Calculated properties

At the r²SCAN ΔSCF on HSE06 geometries level, a Hf atom (bonded to 6 O at 2.04 to 2.24 Å; 3.4 Å from the defect's centre; at the interface) at an O vacancy with added N (charge +3; spin moment 2 μB; 0.1 Å into the amorphous HfO2 from the interface) in a stack of a-HfO$_2$/a-InGa$_3$Zn$_2$O$_8$ stack (remark: atoms' shifts narrowly missed their lab check; one small model of the interface; the mean of any spin-split line; includes a wider rearrangement of the stack; atoms move off their sites; the frozen core made Hf's shifts 21% too large in test molecules) shows a Hf 4f core-level shift (CLS) referenced to the same atom in the defect-free cell of 0.74 eV.
At the r²SCAN ΔSCF level, a Hf atom (bonded to 7 O at 2.05 to 2.40 Å and 1 F at 2.69 Å; bonded to the added F; 3.2 Å into the monoclinic HfO2(010) from the electrode's outer plane) at interstitial F (0.6 Å outside the electrode's outer plane) in a stack of m-phase HfO$_2$(010) film between TiN(001) contacts with 7.5 added oxygen atoms per square nanometer (remark: atoms' shifts narrowly missed their lab check; one small model of the interface; includes a wider rearrangement of the stack; atoms move off their sites; the shift's zero is unsure by a few tenths of an eV; the frozen core made Hf's shifts 21% too large in test molecules) shows a ΔBE(Hf 4f) vs. the defect-free m-HfO$_2$(010) mean at 3–5.5 Å from the metal of -0.11 eV.
According to PBEsol ΔSCF on r²SCAN geometries, a Hf atom (bonded to 5 O at 1.98 to 2.68 Å and 1 N at 2.10 Å; 2.6 Å from the defect's centre; 2.5 Å into the monoclinic HfO2(001) from the electrode's outer plane) at an O vacancy (1.9 Å into the monoclinic HfO2(001) from the electrode's outer plane) in a stack of TaN(001)/m-HfO$_2$(001)/TaN(001) stack (remark: atoms' shifts narrowly missed their lab check; one small model of the interface; the stack has a lower, rebuilt form; atoms move off their sites; without the defect, a final state screened by an electron from the metal, up to 1 eV under the poorly screened one; a final state screened by an electron from the metal, up to 1 eV under the poorly screened one; the frozen core made Hf's shifts 21% too large in test molecules) has a Hf 4f core-level shift (CLS) referenced to the same atom in the defect-free cell of -0.43 eV, an initial-state component of the Hf 4f CLS vs. the same atom in the defect-free cell of -0.42 eV and a final-state contribution to the Hf 4f core-level shift relative to the same atom without the defect of -0.01 eV.
At the PBEsol ΔSCF on HSE06 geometries level, a Hf atom (bonded to 5 O at 2.09 to 2.49 Å and 2 N at 2.18 to 2.19 Å; 0.1 Å into the amorphous SiO2 from the SiO2/HfO2 interface nearest the channel's upper face) in a stack of HfO$_2$ on Si(001) with a nitrided SiO$_2$ interfacial layer (remark: atoms' shifts narrowly missed their lab check; one small model of the interface; a final state kept from drawing electrons into an empty level; the frozen core made Hf's shifts 21% too large in test molecules; includes this model's interface dipole) shows a ΔBE(Hf 4f) vs. the amorphous HfO$_2$ interior mean of 0.39 eV, a Hf 4f XPS shift (initial-state part, referenced to the average peak position inside the amorphous HfO$_2$ film) of 0.34 eV and a final-state (relaxation) component of the Hf 4f chemical shift referenced to the mean peak position inside the amorphous HfO$_2$ of 0.05 eV.
According to HSE06 ΔSCF on HSE06+D3(BJ) geometries, a Hf atom (bonded to 6 O at 1.98 to 2.34 Å; 2.4 Å from the defect's centre; 2.5 Å into the amorphous HfO2 from the interface) at an O vacancy (charge +2; 1.5 Å into the amorphous HfO2 from the interface) in a stack of a-HfO$_2$/1L-WSe$_2$ heterostructure (remark: atoms' shifts narrowly missed their lab check; one small model of the interface; includes a wider rearrangement of the stack; the frozen core made Hf's shifts 21% too large in test molecules) has a Hf 4f core-level shift (CLS) referenced to the same atom in the defect-free cell of 0.58 eV.
According to PBEsol ΔSCF on HSE06 geometries, a Hf atom (bonded to 6 O at 1.98 to 2.15 Å; 2.5 Å from the defect's centre; 1.2 Å into the amorphous HfO2 from the interface) at an O vacancy with added H (charge +3; 1.0 Å into the amorphous HfO2 from the interface) in a stack of a-HfO$_2$/a-InGaZn$_4$O$_7$ stack (remark: atoms' shifts narrowly missed their lab check; one small model of the interface; includes a wider rearrangement of the stack; atoms move off their sites; the passivant doesn't stay bonded at the defect; the frozen core made Hf's shifts 21% too large in test molecules) has an E$_B$ − ⟨E$_B$⟩ for Hf 4f (average taken inside the amorphous HfO$_2$ without the defect) of 0.14 eV, a Hf 4f binding energy shift due to initial-state effects, relative to the line averaged over the interior of the amorphous HfO$_2$ before the defect is introduced of 0.09 eV and a Hf 4f final-state shift, referenced to the mean peak position in the interior of the pristine amorphous HfO$_2$ of 0.05 eV.
According to HSE06 ΔSCF, a Hf atom (bonded to 7 O at 2.07 to 2.25 Å; 5.8 Å from the defect's centre; 3.7 Å into the orthorhombic Hf0.5Zr0.5O2 from the interface) at interstitial H (charge +1; 3.9 Å into the orthorhombic Hf0.5Zr0.5O2 from the interface) in a stack of o-Hf$_{0.5}$Zr$_{0.5}$O$_2$(100)/a-SiO$_2$ heterostructure (remark: atoms' shifts narrowly missed their lab check; one small model of the interface; the alloy is an ordered stand-in; the frozen core made Hf's shifts 21% too large in test molecules) has a Hf 4f core-level shift (CLS) referenced to the same atom in the defect-free cell of 0.12 eV.
According to r²SCAN ΔSCF on HSE06 geometries, a Hf atom (bonded to 5 O at 1.96 to 2.40 Å; 1.8 Å from the defect's centre; 1.3 Å into the monoclinic HfO2 from the interface) at an O vacancy (charge -2; 2.5 Å into the monoclinic HfO2 from the interface) in a stack of (001)-oriented monoclinic HfO$_2$ on amorphous SiO$_2$ (remark: atoms' shifts narrowly missed their lab check; one small model of the interface; the frozen core made Hf's shifts 21% too large in test molecules) has a Hf 4f core-level shift (CLS) referenced to the same atom in the defect-free cell of -2.48 eV.
At the r²SCAN ΔSCF on HSE06 geometries level, a Hf atom (bonded to 6 O at 1.92 to 2.23 Å; 3.0 Å from the defect's centre; 5.9 Å into the amorphous HfO2 from the other interface) at interstitial H (charge +1; 4.7 Å into the amorphous HfO2 from the interface) in a stack of amorphous HfO2 on amorphous Al2O3 (remark: atoms' shifts narrowly missed their lab check; one small model of the interface; the frozen core made Hf's shifts 21% too large in test molecules) shows an E$_B$ − ⟨E$_B$⟩ for Hf 4f (average taken inside the amorphous HfO$_2$ without the defect) of -0.16 eV.
At the HSE06 ΔSCF on r²SCAN geometries level, a substitutional Hf impurity at the Ga site neighboring an O self-interstitial in β-gallia [C2/m] (charge -1, on the Ga site with 6 O at 1.94 to 2.07 Å, atom: Hf with 7 O at 2.04 to 2.31 Å, part of the defect) (remark: such values missed their lab check, which had only other elements; the frozen core may make Hf's shifts 10 to 20% too large) shows a Hf 4f BE shift referenced to the hafnium-on-gallium defect with charge +1 of -1.58 eV.
According to r²SCAN ΔSCF on HSE06 geometries, a Hf atom (bonded to 8 O at 2.08 to 2.46 Å; 2.1 Å into the amorphous HfO2 from the SiO2/HfO2 interface nearest the channel's upper face) in a stack of HfO$_2$/SiO$_2$ bilayer on (001)-oriented Si$_{0.75}$Ge$_{0.25}$ epitaxially strained to the Si lattice (remark: atoms' shifts narrowly missed their lab check; one small model of the interface; the alloy is an ordered stand-in; a final state kept from drawing electrons into an empty level; the frozen core made Hf's shifts 21% too large in test molecules) has a ΔBE(Hf 4f) vs. the amorphous HfO$_2$ interior mean of 0.35 eV.
According to r²SCAN ΔSCF, a substitutional Hf impurity at the Al site neighboring a substitutional N impurity at the O site in alpha-aluminium oxide (charge 0, atom: Hf with 5 O at 1.98 to 2.15 Å and 1 N at 2.01 Å, part of the defect) (remark: such values missed their lab check, which had only other elements; the frozen core may make Hf's shifts 10 to 20% too large) has a Hf 4f BE shift referenced to the hafnium-on-aluminum defect with charge +1 of -1.26 eV, an initial-state term of ΔE$_B$(Hf 4f) (reference: Hf on the Al site, defect charge +1) of -1.16 eV and a final-state component of the Hf 4f CLS (vs. Hf_Al with q = +1) of -0.10 eV.
At the r²SCAN ΔSCF level, a substitutional Hf impurity at the Y site neighboring a vacant Y site in cubic yttrium(III) oxide [Ia$\bar{3}$] (charge -2, on the Y site with 6 O at 2.28 Å and the Y site with 6 O at 2.25 to 2.33 Å, atom: Hf with 6 O at 1.99 to 2.26 Å, part of the defect) (remark: such values missed their lab check, which had only other elements; the frozen core may make Hf's shifts 10 to 20% too large) shows a Hf 4f BE shift referenced to the hafnium-on-yttrium defect with charge +1 of -1.06 eV, an initial-state term of ΔE$_B$(Hf 4f) (reference: Hf on the Y site, defect charge +1) of -1.07 eV and a final-state component of the Hf 4f CLS (vs. Hf_Y with q = +1) of 0.01 eV.